Task: estimate the r2SCAN result for the (001) surface of ScPdGa2 [Cmcm] (ending in Ga over ScPd).
Answer: surface energy 1.59 J/m2